Simulation summary

| crystal | symmetry | system | functional | theoretical band gap [eV] | experiment |
|---|---|---|---|---|---|
| tetragonal Pd2Ag2Zn | I4/mmm, #139 | - | optB86b-vdW | 0.00 | - |
| hcp Fe | - | +1.5% biaxial strain in the (11-20) plane, other dimensions held | HSE06 | 0.00 | unstrained Fe (Im-3m): band gap 0 eV (a metal, no gap) |
| monoclinic RbKSb2F8 | C2, #5 | - | BEEF-vdW | 4.39 | - |
| orthorhombic Sr2Y2LiAgSe6 | Amm2, #38 | - | LDA | 1.40 | - |
| rutile-type ZrO2 | - | +2% biaxial strain in the (001) plane | HSE06 | 5.07 | unstrained ZrO2 (phase not stated): band gap 5.8 eV |
| trigonal LiScSSe | P3m1, #156 | - | DD-RSH-CAM | 3.07 | - |
| rhombohedral Ba2STe | R-3m, #166 | - | HSE06 | 2.38 | - |
| orthorhombic Rb2K3AgO2Te | Pmm2, #25 | +1% biaxial strain in the (100) plane | PBEsol+D3(BJ) | 1.41 | - |
| orthorhombic Ba2ZnO3 | Pnma, #62 | - | HSE06 | 4.09 | - |
| monoclinic HfTaWMo | Pm, #6 | - | r2SCAN+rVV10 | 0.00 | - |
| tetragonal Ta4RhAu3 | I4/mmm, #139 | - | HSE06 | 0.00 | - |
| rhombohedral Ti6ZrMoC4 | R3m, #160 | - | r2SCAN | 0.00 | - |